Simulation summary

| Compound | System | Functional | Remark | Hirshfeld moment of Ga [μB] | Net spin moment [μB] |
|---|---|---|---|---|---|
| single Ga adatom on a free-standing pristine 1T-ZrS₂ monolayer | at the transition state for passing through | r2SCAN+rVV10 | the spin state depends on the k-mesh | 0.00 | 1 |
| Ga adatom on free-standing graphene with a divacancy having 4 edge C atoms substituted by O | where it lands | r2SCAN+rVV10 | the spin state depends on the k-mesh | 0.00 | 0 |